DFT results

formula  symmetry  method  result
Al$_{4}$LaZr  F$\bar{4}$3m  DFT-r2SCAN  permittivity at 633 nm (ε1) 3.8; permittivity at 633 nm (ε2) 33
MgIn2Br3Cl  Immm  r2SCAN+rVV10  mean electron mass 0.49 m_e
P$_{2}$Se$_{6}$Ti  R3  r2SCAN+rVV10 shifted to the HSE06 gap  refractive index at long wavelengths 2.99; electronic permittivity 8.95; refractive index at 589 nm 4.00; birefringence at long wavelengths 0.388; birefringence at 589 nm 0.691; onset of direct absorption at 1 per μm 2.00 eV
GdHSe  P$\bar{6}$m2  DFT-r2SCAN  energy of formation -1.64 eV/atom
Pb2RuCl8  C2/m  r2SCAN+rVV10  sizes of spin moments (with spin-orbit coupling, Ru) 1.23 μB
Al$_{2}$AuCu$_{5}$  Pbam  DFT-r2SCAN  interband ε2 (3 eV) 12; interband ε2 (5 eV) 6.2
Ti4SnSbN2  P-6m2  DFT-r2SCAN  interband ε2 (0.5 eV) 44; interband ε2 (0.75 eV) 38; interband ε2 (1 eV) 43; interband ε2 (1.25 eV) 32; interband ε2 (1.5 eV) 24; interband ε2 (2 eV) 18
Sr5Al10Si14O48  P1  DFT-r2SCAN  nearest neighbours (Si–O) 1.58 Å; nearest neighbours (Al–O) 1.70 Å; nearest neighbours (Sr–O) 2.38 Å
NbFe2Pt3  P4/mmm  DFT-r2SCAN  states at the Fermi level 0.46 per eV per atom
Mn$_{2}$SnZr$_{2}$  Cmmm  DFT-r2SCAN  electrons per atom (filled shells, Zr 4d) 3.3; band centre from the Fermi level (filled shells, Zr 4d) -1.93 eV; electrons per atom (filled shells, Mn 3d) 5.6; band centre from the Fermi level (filled shells, Mn 3d) -2.98 eV; electrons per atom (filled shells, Sn 5s) 1.4; band centre from the Fermi level (filled shells, Sn 5s) -8.07 eV
Ca$_{3}$Cl$_{8}$Sn  R$\bar{3}$m  r2SCAN+rVV10  electrons per atom (filled shells, Sn 5s) 2.0; band centre from the valence band top (filled shells, Sn 5s) -4.40 eV; electrons per atom (filled shells, Sn 5p) 1.3; electrons per atom (filled shells, Cl 3p) 5.7; band centre from the valence band top (filled shells, Cl 3p) -2.56 eV
AlCu$_{2}$MnSe$_{4}$  I$\bar{4}$2m  DFT-r2SCAN  mean Bader charge (Cu) 0.48 e; mean Bader charge (Mn) 1.13 e; mean Bader charge (Al) 2.20 e; mean Bader charge (Se) -1.07 e
V3Rh2Pt  Imma  r2SCAN+SOC  magnetic anisotropy constant 0.66 MJ/m³; magnetic anisotropy energy 0.11 meV per magnetic atom
CrO$_{5}$Ti$_{2}$  P$\bar{1}$  r2SCAN+U  elastic constant (C44) 90.2 GPa; elastic constant (C55) 103 GPa; elastic constant (C66) 96.9 GPa; elastic constant (C14) -8.9 GPa; elastic constant (C15) -16.7 GPa; elastic constant (C16) -9.2 GPa
Ca$_{2}$N$_{2}$O$_{11}$Ti$_{6}$  Cm  DFT-r2SCAN  volume 12.2 Å³/atom
Fe$_{3}$Mn$_{2}$O$_{24}$P$_{6}$Sn  P1  r2SCAN+U  sizes of spin moments (with spin-orbit coupling, Fe) 3.99 μB; net spin moment (with spin-orbit coupling) 14.00 μB per formula unit
BiCm$_{3}$Ru$_{4}$O$_{14}$  C2  DFT-r2SCAN  mean Bader charge (Bi) 1.99 e; mean Bader charge (Cm) 2.15 e; mean Bader charge (Ru) 1.88 e; mean Bader charge (O) -1.14 e
Ba$_{2}$Ce$_{3}$Se$_{8}$  C2/m  r2SCAN+SOC  valence spin splitting 0.00 meV; valence spin splitting coefficient α 0.00 eV Å; conduction spin splitting 0.00 meV; conduction spin splitting coefficient α 0.00 eV Å
C$_{14}$H$_{10}$N$_{2}$O$_{2}$  P$\bar{1}$  r2SCAN+rVV10  energy of formation -0.09 eV/atom
Rb$_{4}$S$_{8}$SbY$_{3}$  R$\bar{3}$m  r2SCAN+SOC  valence spin splitting 0.00 meV; valence spin splitting coefficient α 0.00 eV Å; conduction spin splitting 0.00 meV; conduction spin splitting coefficient α 0.00 eV Å
Al$_{3}$Mg$_{3}$NiSi$_{2}$  P$\bar{6}$2m  DFT-r2SCAN  energy of formation -0.23 eV/atom
AlCu$_{6}$Ga$_{2}$  C2/m  DFT-r2SCAN  width of hyperbolic range 0.00 eV; mean interband ε2 from 800 to 2500 nm 27
TiP  P63/mmc  DFT-r2SCAN  states at the Fermi level 0.39 per eV per atom
Ni$_{13}$V$_{2}$  P$\bar{1}$  DFT-r2SCAN  field gradient Vzz (V) 1.32 ×10²¹ V/m²; field gradient's asymmetry (V) 0.12; quadrupole coupling size (V) 1.66 MHz; highest NQR line (V) 0.354 MHz